Simulation summary

r²SCAN-D4//ωB97X-D3(BJ) predicts that the gas-phase dissociative ionization e⁻ + TiOBr2 → TiOBr⁺ + Br + 2 e⁻ (remark: not checked against measurements) has a thermochemical reaction threshold ΔE(0 K) of 11.88 eV.

r²SCAN+rVV10 predicts that the band of the bend of OH bonded to two Hf (the 3rd highest in wavenumber of 3 such; one mode per cell) at the reacting site after the step O-H* + MoO2Cl2 → O-MoO2Cl* + HCl on hydroxylated (-111)-oriented monoclinic HfO2 surface with 2.3 × 10¹⁴ terminal and 2.3 × 10¹⁴ bridging OH per cm² (supercell cross-section 1.3 nm²) (remark: not checked against measurements; the product may have lower forms) has an out-of-plane IR intensity per cell of 13 km/mol.

HSE06 on r²SCAN geometries predicts that an H atom (nearest O at 0.991 and 1.82 Å; its O has Ga at 1.87 Å (which has 4 O), Ga at 1.96 Å (5 O)) at an O vacancy holding two H (charge +1; as one H on metal and a hydroxyl; the missing O was bonded to 3 Ga; nearest metals Ga at 2.0 Å, Ga at 2.2 Å, Ga at 2.6 Å, Ga at 2.7 Å and Ga at 2.9 Å) in a-Ga2O3 (remark: not checked against measurements; a learned potential made the glass; this form is never the stable one in HSE06) has an A_iso(¹H) of 21.2 MHz, a ¹H hyperfine coupling tensor principal component (smallest in magnitude) of 18.3 MHz, an intermediate-magnitude principal value of the ¹H hyperfine tensor of 19.3 MHz and a ¹H HFCC (largest-magnitude principal component) of 26.0 MHz.

scalar-relativistic r²SCAN predicts that an isolated neutral F–V atom pair (in the lowest electronic state located) has a splitting between the two lowest-energy electron configurations found (R = 1.3 Å) of 0.18 eV, a splitting between the two lowest-energy electron configurations found (R = 1.4 Å) of 0.50 eV and a splitting between the two lowest-energy electron configurations found (R = 1.5 Å) of 0.49 eV.

HSE06 gives a complex of a Zn antisite on the Ga site and a Ga antisite on the Zn site in InGaZnO4 [P2/m] (ordered cations, ground-state configuration in each charge state) (remark: its two charges lie on unlike sites or axes; not checked against measurements) a (0/+) defect level above the top of the valence band of 0.24 eV, a pressure coefficient of the energy separation from the VBM up to the (+1/0) level of -24 meV/GPa and a pressure coefficient of E_C − ε(+1/0) of 47 meV/GPa.

r²SCAN gives an intact N2 molecule in the interstitial space of amorphous In–Ga–Zn oxide (In/Ga/Zn = 2/3/1) (cavity-adjacent position occupied in the 0 charge state by molecular N2, both N atoms uncoordinated by metal, ε_F at the CBM, chemical potential taken from N2 gas) (remark: a learned potential made the glass; not checked against measurements; without dispersion; one site in one model) a defect formation energy E^f[X^q] for q = 0 of 0.95 eV.

ωB97M-V//ωB97X-D3(BJ) predicts that the ionizing electron–SnH(NH2)2 collision producing SnH(NH2) + NH2⁺ + 2e in the gas phase (remark: not checked against measurements) has a thermochemical reaction threshold ΔE(0 K) of 12.68 eV.

r²SCAN+rVV10 predicts that the 180° domain wall on (100) in tetragonal BaTiO3 (with a and b clamped to SrTiO3) (remark: not checked against measurements) has a calculated electronic band gap (of a single domain, on the supercell's k-mesh) of 2.31 eV, a calculated electronic band gap (with the walls, on the supercell's k-mesh) of 2.30 eV, a VBM shift relative to a single domain of 0.00 eV and a conduction band edge relative to a single domain's of -0.01 eV.